Calculated properties

AlN [P63mc], I1 stacking fault on (0001), under 2% compressive biaxial strain in the plane; HSE06 on r2SCAN geometries (remark: not checked against measurements); planar fault energy 86.1 mJ/m²
gas-phase reaction Hf(N(CH3)2)4 + Si(OH)(NH2)3 → Hf(OSi(NH2)3)(N(CH3)2)3 + HN(CH3)2, second reactant: a molecular model of a silanol on nitride; surface modeled: silicon nitride; PBE0-D3(BJ)//ωB97X-D3(BJ) (remark: not checked against measurements; the new group bends back onto the metal, which a surface may not allow); 298 K reaction enthalpy -90.9 kJ/mol
gaseous MgCl(NMe2), name: chloro(dimethylamido)magnesium; r2SCAN-D4//ωB97X-D3(BJ) (remark: not checked against measurements); vertical ionization energy 7.63 eV; adiabatic ionization potential 7.37 eV; E(neutral) − E(anion) with both at the neutral equilibrium geometry 0.26 eV; AEA 0.93 eV; vertical photodetachment energy of the anion 1.59 eV
amorphous In-Ga-Zn-O (In:Ga:Zn = 3:1:2), In atom (neighbours O at 2.07, 2.08, 2.13, 2.20, 2.30 and 2.57 Å; nearest metal Ga at 3.34 Å; 2.49 Å from the defect) at interstitial H (charge +1; as a hydroxyl; nearest metals Zn at 2.4 Å, In at 2.5 Å, In at 2.7 Å, Ga at 3.0 Å and In at 3.0 Å); HSE06 ΔSCF on r2SCAN geometries (remark: not checked against measurements; a learned potential made the glass; without the cell's charged background, about 0.2 eV higher per unit of positive charge); In 3d chemical shift in binding energy, referenced to the average of all In sites in the defect-free film -0.02 eV
polar orthorhombic (Pca21) HfO2 with Y on 3.12% of the cation sites and Nb on 3.12% of the cation sites, stress-free, one quasi-random Hf30YNbO64 cell; r2SCAN+rVV10; volume per cation site 33.22 Å³; mean polar displacement of the anions from their fluorite sites 0.286 Å
gas-phase reaction TiCl3(acac) → TiCl2(acac) + Cl, acac: acetylacetonato; r2SCAN-D4//PBE0-D3(BJ); bond dissociation enthalpy (BDE) at 298 K 314.0 kJ/mol
gaseous SiH3(vinyl)⁺, doublet, cation of: vinylsilane; ωB97X-D3(BJ); Hirshfeld spin on the vinyl (C2H3) fragment 0.88
gaseous CrMe2, name: dimethylchromium; ωB97X-D3(BJ); net Hirshfeld charge on the Cr atom 0.51 e; charge per CH3 ligand (Hirshfeld) -0.25 e; Hirshfeld spin density on Cr 4.01; Hirshfeld spin population on each methyl ligand -0.01
amorphous oxide of Ga and Zn in the atomic ratio 2:1, O atom (bonded to 2 Ga and 1 Zn; 3.91 Å from the defect) at interstitial H (charge +1; as a hydroxyl; nearest metals Ga at 2.4 Å, Ga at 2.5 Å, Zn at 2.8 Å, Zn at 2.9 Å and Zn at 3.3 Å); HSE06 on r2SCAN geometries (remark: such values missed their lab check; a learned potential made the glass; includes a lasting rearrangement of the glass); ¹⁷O quadrupolar coupling constant C_Q 5.97 MHz
second transition state in the aqueous cleavage of the Si-O bond of Si(OSi(OH)3)2(OH)-OSi(OH)3 (a cluster model of SiO2) by HF, 3 further explicit waters, etchant at 1 mol/L, associative path; at this point: Si-O breaks and H transfer; B3LYP-D4/C-PCM; Si–O(leaving group) distance 1.932 Å; magnitude of the unstable-mode frequency 618 1/cm
free pair of neutral cadmium and lutetium atoms, energies in the center-of-mass system, classical scattering by the repulsive branch of the lowest state identified; scalar-relativistic MP2 (remark: not checked against measurements); momentum transfer cross-section σ_mt at a collision energy of 100 eV 5.21 Å²
gaseous FeI3, name: iron triiodide; ωB97M-V without VV10//ωB97X-D3(BJ) (remark: not checked against measurements); static isotropic electronic polarizability α_iso 23.2 Å³
gaseous isobutene, C atom (bonded to 3 C), gas phase, single molecule; r2SCAN ΔSCF on r2SCAN+rVV10 geometries; binding energy E_b of the carbon 1s level with respect to the vacuum level on a scale anchored to one measured peak 290.73 eV; ΔE_B(C 1s) relative to C bound to 4 H in CH₄(g) -0.11 eV; C 1s CLS in the initial-state approximation, relative to C bonded to 4 H in an isolated CH₄ molecule 0.89 eV; final-state component ΔE_final of the C 1s shift from C bonded to 4 H in CH₄ gas -1.00 eV
SiCl₃I adsorbed on the silicon-terminated (021) face of the C49 polymorph of TiSi₂ (a axis shortest, b axis longest); RPBE//rev-vdW-DF2 (remark: the same calculation in rev-vdW-DF2 missed its lab check); adsorption energy E_ads (negative = bound) 0.23 eV; energy of formation from HCl(g), SiH₄(g), HI(g) and H₂(g) -2.38 eV
o-HfO₂ (Pca2₁, polar), biaxially strained (+2%) (001) film, monodomain state, direction 1 the long axis and direction 3 the polar axis, with P measured from fluorite; LDA (remark: not checked against measurements); out-of-plane d33,f of a substrate-clamped film -5.54 pm/V
β-Si₃N₄, selenium substituting for nitrogen (Se_N), N site with 3 Si ligands, mean bond length 1.73 Å, net spin moment 0 μB when the charge is +1 and 1 μB when it is 0, metastable geometry at charge +1; DD-r2SCAN (remark: one charge is never the lowest (negative U); such values missed their lab check); E_rel (q = +1, from the q = 0 geometry) 2.62 eV
free pair of neutral scandium and rhodium atoms, lowest electronic state found, head-on collision, vs. center-of-mass energy; scalar-relativistic Hartree-Fock (remark: not checked against measurements); internuclear separation at closest approach for E = 3 eV 1.704 Å; internuclear separation at closest approach for E = 10 eV 1.467 Å; internuclear separation at closest approach for E = 30 eV 1.261 Å; internuclear separation at closest approach for E = 100 eV 1.017 Å; internuclear separation at closest approach for E = 300 eV 0.803 Å; internuclear separation at closest approach for E = 1000 eV 0.588 Å
amorphous SiO2 with 4.1 OH per nm², reaction [C2H2N3]* + HfCl4 → Cl* + [C2H2N3]HfCl3 at a full inhibitor layer of 1,2,4-triazole (bound by triazole + OH* → C2H2N3* + H2O; 3.4 per nm²), less one molecule per cell,, 1.45 nm² cell, gas at 10 Pa; transition-state theory on rev-vdW-DF2//r2SCAN+rVV10 (remark: not checked against measurements; one patch of a glass that a learned potential made; the slab has a lower form; with estimated vibrations); log10 of the first-order rate constant for reaction of the adsorbed species, in s⁻¹, at 250 °C -1.9
dipolar dissociation (DD) channel e + GeH(CF₃) → H⁻ + [Ge(CF₃)]⁺ + e (gas phase, rearranged cation); CCSD(T)//ωB97X-D3(BJ) (remark: not checked against measurements); thermochemical threshold at 0 K 9.51 eV
single Cu adatom at a triangular-microfacet step edge (B step) on the (111) face of Ir; transition-state theory on RPBE with r2SCAN+rVV10's prefactor (remark: the same calculation in r2SCAN+rVV10 missed its lab check on barriers); Γ_edge per path for hops along the step foot at 25 °C 59000 s⁻¹; Γ_edge per path for hops along the step foot at 100 °C 2e+06 s⁻¹; Γ_edge per path for hops along the step foot at 250 °C 1.1e+08 s⁻¹; Γ_edge per path for hops along the step foot at 400 °C 1e+09 s⁻¹
gas-phase reaction RhCp(CO)(NCMe) → RhCp(CO) + MeCN, NCMe: acetonitrile; a collision-limit estimate on r2SCAN-D4//PBE0-D3(BJ) (remark: not checked against measurements; the program warned about an electronic state; a ground state's spin is unsure); upper limit of log10 k∞ (k∞ in s⁻¹) at 200 °C 1.6; upper limit of log10 k∞ (k∞ in s⁻¹) at 300 °C 4.4; upper limit of log10 k∞ (k∞ in s⁻¹) at 400 °C 6.4
bare (110) face of RuAl, Cl atom (bonded to Al and 2 Ru of the surface) of reacted ClF3 (split into Cl (on Al and Ru), F (on Al and Ru) and 2 × F (on Al)), surface concentration Γ = 1.00 nm⁻²; r2SCAN on r2SCAN+rVV10 geometries (remark: other products may be lower); atoms-in-molecules (AIM) charge on Cl in the ground state -0.65 e; q_Bader(Cl) with the core hole (hole charge included) -0.11 e; adsorbate's uptake of Bader electrons in response to core ionisation (overstates the charge transfer) 0.48
Rh₂Si [Pnma], interstitial oxygen atom (Oᵢ); PBEsol (remark: not checked against measurements); defect formation energy relative to the lowest-energy O site at the Rh-rich limit where a native defect becomes spontaneous 0.59 eV; defect formation energy relative to the lowest-energy O site at the Si-rich limit where a native defect becomes spontaneous 1.03 eV; E_f − E_f,min for O sites at mid-range chemical potentials 0.34 eV
BN [F-43m], vacancy-vacancy pair (V_B–V_N), charge-state-specific ground-state geometry; HSE06 (remark: not checked against measurements); (-1/-2) charge transition level above the VBM at -1.5% hydrostatic volume change 2.898 eV; (-1/-2) charge transition level above the VBM at +1.5% hydrostatic volume change 2.833 eV; charge transition level ε(-1/-2) relative to the VBM at +2% biaxial strain in the (001) plane, most favorable defect orientation 2.680 eV; thermodynamic transition level (-1/-2) relative to the valence band maximum, uniaxial stress along [110] giving -1% strain, energetically preferred orientation 2.890 eV; thermodynamic transition level (-1/-2) relative to the valence band maximum, uniaxial stress along [110] giving +1% strain, energetically preferred orientation 2.829 eV
YNiIn2 [Cmcm], r2SCAN structure, axes a < c < b; LAK + Boltzmann transport with a constant mean free path (remark: the same calculation in r2SCAN missed its lab check); n_H(295 K) from the magnitude of the mean Hall coefficient 1.88 ×10²² cm⁻³; Hall mobility per nm of mean free path at 295 K 1.72 cm²/Vs
Ru (0001), bare, reaction HfCp(NMe2)3 → C11H22HfN3* + H* (by C-H scission; HfCp(NMe2)3 = (cyclopentadienyl)tris(dimethylamido)hafnium) at a full inhibitor layer of pivalic acid (bound by tBuCOOH → C5H9O2* + ½ H2; 3.8 per nm²), A = 1.57 nm² per cell; r2SCAN+rVV10 (remark: not checked against measurements; a product has no bond to the surface, and might desorb); reaction energy to the adsorbed products, relative to the separated reactants 0.15 eV
a-Si₂N₂O with NH₂, OH and NH surface densities of 1.7, 3.4 and 3.4 nm⁻², reaction O-H* + SiHCl3 → O-SiHCl2* + HCl, A = 1.18 nm² per cell; rev-vdW-DF2//r2SCAN+rVV10 (remark: r2SCAN+rVV10 missed its lab check on barriers; its edge-sharing tetrahedra may be unusually reactive; one patch of a glass that a learned potential made; the slab has a lower form); apparent activation energy relative to the separated reactants -0.16 eV
gas-phase dissociative ionization e⁻ + ReO2(OMe) → ReO(OMe) + O⁺ + 2 e⁻; PBE0-D3(BJ)//ωB97X-D3(BJ) (remark: not checked against measurements); thermochemical threshold at 0 K 20.66 eV
B33 ZrNi, r²SCAN geometry, a < c < b setting; PBEsol (remark: the lattice has imaginary phonons at 295 K in one or more functionals); ρ₀λ product along a (constant mean free path approximation) 12.4 ×10⁻¹⁶ Ω m²; ρλ along the b axis at constant λ 15.9 ×10⁻¹⁶ Ω m²; ρ₀λ product along c (constant mean free path approximation) 19.0 ×10⁻¹⁶ Ω m²; resistivity-mean free path product ρλ in the constant-λ approximation (from the orientationally averaged conductivity) 15.3 ×10⁻¹⁶ Ω m²
electron-induced loss of a singly charged hydrogen cation from gas-phase SiHFBr₂ leaving neutral SiFBr₂ and 2 free electrons; r2SCAN-D4//ωB97X-D3(BJ) (remark: not checked against measurements); thermochemical threshold at 0 K 17.28 eV
gas-phase dissociative ionization e⁻ + BCl2(OtBu) → BCl2⁺ + OtBu + 2 e⁻; PBE0-D3(BJ)//ωB97X-D3(BJ) (remark: not checked against measurements); thermochemical threshold at 0 K 13.04 eV
O vacancy near the interface of SiO₂ on 4H-SiC, polar (0001)/(000-1) faces, 0.4 Å into the amorphous SiO2 from interface 2, the C face, (000-1), of 4H-SiC against SiO2, total charge +1, reaction: among the atoms of Si-H-C, a step that breaks C-H and forms C-Si and O-H; r2SCAN + transition-state theory with a kT/h prefactor (remark: one path at one site in one model; a more direct path may be much lower; more than one step, with one saddle converged; not checked against measurements); decadic logarithm of the forward rate constant in 1/s, corrected for zero-point energy, at 125 °C -6.5; decadic logarithm of the forward rate constant in 1/s, corrected for zero-point energy, at 400 °C 1.6